Computed values

formula  space group  case  functional  remark  ²⁷Al isotropic hyperfine coupling constant [MHz]  b(²⁷Al) = (A∥ − A_iso)/2 [MHz]
θ-Al2O3  C2/m  Ga on Al's site next to Mg on Al's site, charge 0, spin 1/2, on the Al site with 4 O at a mean 1.77 Å and the Al site with 6 O at a mean 1.93 Å, about C1 symmetry, nucleus: Al with 6 O at 1.87 to 1.97 Å, 1.97 Å from the atom with the most spin  PBEsol on HSE06 geometries  HSE06, which gave the structure, may spread the hole too far; the isotropic part lacks core polarization  -10.3  0.48
aluminum nitride (AlN)  -  Ge_Al–Ge_Al, charge -1, spin 1/2, about Cs symmetry, nucleus: Al with 4 N at 1.82 to 1.90 Å, 4.42 Å from the atom with the most spin, mean of 2 alike  HSE  this charge is never the stable one; the isotropic part lacks core polarization  6.34  0.18